Simulation summary

crystal & space group & case & method & remark & result \\
\hline
a free-standing (11-20) film of 6 cation layers cut from α (corundum, R-3c) Al2O3 & - & indexed on a 4.8 × 4.8 × 13.0 Å cell, with 2 HF taken up on each face per 36 Å² cell & one-shot HSE06 on r2SCAN+rVV10 orbitals and geometries & not checked against measurements; sensitive to the arrangement of H; the k-mesh can miss a band edge & VBM depth below the mean vacuum level of the two faces 8.68 eV; χ (mean of both faces) 1.68 eV; theoretical band gap E$_{g}$ (counting any surface states) 7.00 eV \\
a-SiC:H (42 at.% H, Si$_{40}$C$_{44}$H$_{60}$) & - & reaction Si-H + H2 → Si-H + H2 of one molecule with one Si-H bond, at one 1.5 Å bond picked for a low product, with the attacked Si bonded to 1 H and 3 C, and the leaving H to 1 Si, at the transition state & r2SCAN+rVV10 & the glass is a bond-switching model; other bonds change too & QTAIM charge of the attacked Si center 2.76 e; Bader charge on the leaving H atom -0.49 e; QTAIM charge of the molecule's attacking H atom -0.34 e; atoms-in-molecules (AIM) net charge of the transferred hydrogen 0.07 e \\
the aqueous cleavage of the Si-O bond of SiH3-OSiH3 (a cluster model of hydrogen silsesquioxane) by acid hydrolysis with H3O⁺ & - & 3 further explicit waters, etchant at 1 mol/L, associative path & ωB97M-V/C-PCM//B3LYP-D4 & this method missed its lab check; probably too high, as the hydronium must stay beside the bond & largest free energy barrier at 25 °C measured from the reactants or any preceding minimum 82.3 kJ mol⁻¹; log10 of the pseudo-first-order Eyring rate constant per bond in s⁻¹ at 25 °C and 1 mol/L etchant -1.6 \\
MgO & Fm-3m & coherent twin boundary through the anions on (111) & r²SCAN & not checked against measurements & planar fault energy 692 mJ/m² \\
wurtzite GaN & P63mc & Ga on N's site, net spin 3 μB at charge +1 and 2 μB at charge 0 & HISS & such values missed their lab check & reorganisation energy λ for q = +1, starting at the q = 0 equilibrium geometry 0.60 eV; HR factor, q = +1, starting at the q = 0 geometry 14; effective phonon energy at charge +1, +1/0 configuration coordinate 36 meV; reorganisation energy λ for q = 0, starting at the q = +1 equilibrium geometry 0.64 eV; HR factor, q = 0, starting at the q = +1 geometry 14; effective phonon energy at charge 0, +1/0 configuration coordinate 39 meV \\
AlCl3 on Ru(0001) with every fcc hollow filled by H & - & undissociated, 0.99 molecules/nm² & vdW-DF2 & not checked against measurements & E$_{ad}$ referenced to 0.5 Al$_{2}$Cl$_{6}$ 0.07 eV \\
CH$_{3}$NCCH$_{2}$ adsorbed on Ru/Si-terminated CsCl-type RuSi(110) & - & - & optB88-vdW//rev-vdW-DF2 & the same calculation in rev-vdW-DF2 missed its lab check & E$_{ads}$ (negative if bound) -1.80 eV; formation energy (gas-phase references: CH$_{4}$, NH$_{3}$, H$_{2}$) 3.22 eV \\
reaction Rh(OAc)$_{2}$(g) + e⁻ → Rh(OAc)⁺(g) + OAc(g) + 2e⁻ & - & - & PBE0-D3(BJ)//ωB97X-D3(BJ) & not checked against measurements & thermochemical reaction threshold ΔE(0 K) 11.75 eV \\